DFT results

HfVO₄ in P2/c (temperature: 300) was studied in HSE06 (remark: without scattering by spins), where its largest eigenvalue of the κl tensor at room temperature (HSE06 + BTE) equals 9.57 W m-1 K-1, its κL,avg (300 K, isotopically pure, BTE, HSE06) equals 8.22 W m-1 K-1, its κL along a at room temperature (HSE06, BTE) equals 9.19 W m-1 K-1, its lattice thermal conductivity κb at room temperature from HSE06 BTE calculations equals 6.05 W m-1 K-1 and its phonon thermal conductivity along c at room temperature from Boltzmann transport calculations with the HSE06 hybrid functional equals 9.29 W m-1 K-1. Within HSE06, IrN2 in P21/c is found to have a largest eigenvalue of the κl tensor at room temperature (HSE06 + BTE) of 199.49 W m-1 K-1. Mg2AlSbN4 in Pmn21 was studied in HSE06, where its largest eigenvalue of the κl tensor at room temperature (HSE06 + BTE) equals 63.37 W m-1 K-1. Sr₄(CN₂)N₂ in Pnma (temperature: 300) was studied in HSE06, where its largest eigenvalue of the κl tensor at room temperature (HSE06 + BTE) equals 1.97 W m-1 K-1, its κL,avg (300 K, isotopically pure, BTE, HSE06) equals 1.20 W m-1 K-1, its τ_4ph⁻¹/τ_tot⁻¹ for heat-carrying phonons at room temperature (HSE06, Boltzmann equation) equals 38.4 %, its phonon mean free path at which the normalized cumulative κL reaches 0.5 (BTE with HSE06, T = 300 K) equals 3.4 nm, its κL along a at room temperature (HSE06, BTE) equals 0.92 W m-1 K-1 and its lattice thermal conductivity κb at room temperature from HSE06 BTE calculations equals 1.97 W m-1 K-1. Within HSE06, MgZnS2 in Pna21 (temperature: 300) is found to have a largest eigenvalue of the κl tensor at room temperature (HSE06 + BTE) of 13.38 W m-1 K-1, a κL,avg (300 K, isotopically pure, BTE, HSE06) of 13.27 W m-1 K-1, a τ_4ph⁻¹/τ_tot⁻¹ for heat-carrying phonons at room temperature (HSE06, Boltzmann equation) of 8.5 %, a phonon mean free path at which the normalized cumulative κL reaches 0.5 (BTE with HSE06, T = 300 K) of 174.6 nm, a κL along a at room temperature (HSE06, BTE) of 12.29 W m-1 K-1 and a lattice thermal conductivity κb at room temperature from HSE06 BTE calculations of 12.81 W m-1 K-1. Within HSE06, orthorhombic zinc silicon nitride is found to have a largest eigenvalue of the κl tensor at room temperature (HSE06 + BTE) of 61.07 W m-1 K-1 and a relative increase in HSE06 κph at room temperature with all elements monoisotopic of 3.4 %. Within HSE06, CdZn₂Te₃ in Cc is found to have a largest eigenvalue of the κl tensor at room temperature (HSE06 + BTE) of 6.81 W m-1 K-1. Sr3Sn2O7 in Cmc21 (temperature: 300) was studied in HSE06, where its largest eigenvalue of the κl tensor at room temperature (HSE06 + BTE) equals 3.09 W m-1 K-1, its κL,avg (300 K, isotopically pure, BTE, HSE06) equals 2.77 W m-1 K-1, its τ_4ph⁻¹/τ_tot⁻¹ for heat-carrying phonons at room temperature (HSE06, Boltzmann equation) equals 11.7 %, its phonon mean free path at which the normalized cumulative κL reaches 0.5 (BTE with HSE06, T = 300 K) equals 32.6 nm, its κL along a at room temperature (HSE06, BTE) equals 2.41 W m-1 K-1 and its lattice thermal conductivity κb at room temperature from HSE06 BTE calculations equals 2.79 W m-1 K-1. Within HSE06, Ba2Zr7O16 in R-3 is found to have a largest eigenvalue of the κl tensor at room temperature (HSE06 + BTE) of 5.66 W m-1 K-1. Within HSE06, PbTi₂O₆ in Pbcn (temperature: 300) is found to have a largest eigenvalue of the κl tensor at room temperature (HSE06 + BTE) of 4.56 W m-1 K-1, a κL,avg (300 K, isotopically pure, BTE, HSE06) of 3.96 W m-1 K-1, a τ_4ph⁻¹/τ_tot⁻¹ for heat-carrying phonons at room temperature (HSE06, Boltzmann equation) of 5.6 %, a phonon mean free path at which the normalized cumulative κL reaches 0.5 (BTE with HSE06, T = 300 K) of 35.9 nm, a κL along a at room temperature (HSE06, BTE) of 4.18 W m-1 K-1 and a lattice thermal conductivity κb at room temperature from HSE06 BTE calculations of 3.04 W m-1 K-1. YGa3N4 in Cm (temperature: 300) was studied in HSE06, where its largest eigenvalue of the κl tensor at room temperature (HSE06 + BTE) equals 37.27 W m-1 K-1, its κL,avg (300 K, isotopically pure, BTE, HSE06) equals 26.65 W m-1 K-1, its τ_4ph⁻¹/τ_tot⁻¹ for heat-carrying phonons at room temperature (HSE06, Boltzmann equation) equals 3.0 %, its phonon mean free path at which the normalized cumulative κL reaches 0.5 (BTE with HSE06, T = 300 K) equals 61.1 nm, its κL along a at room temperature (HSE06, BTE) equals 22.92 W m-1 K-1 and its lattice thermal conductivity κb at room temperature from HSE06 BTE calculations equals 37.27 W m-1 K-1. Within HSE06, orthorhombic dicalcium silicide is found to have a largest eigenvalue of the κl tensor at room temperature (HSE06 + BTE) of 2.51 W m-1 K-1.